Calculated properties

According to r2SCAN, MgFeSn$_2$ (Cmcm) has a shear modulus of 30.7 GPa, a Young's modulus of 79.2 GPa, a Poisson ratio of 0.29, a density of 6.56 g/cm³, a hydrostatic bulk modulus of 61.4 GPa and a universal anisotropy index of 1.8.
At the r²SCAN+rVV10 level, LiEuBi (Pnma) shows a shear modulus of 28.8 GPa, a Young's modulus of 67.9 GPa, a Poisson ratio of 0.18, a density of 7.53 g/cm³, a hydrostatic bulk modulus of 34.7 GPa and a universal anisotropy index of 0.25.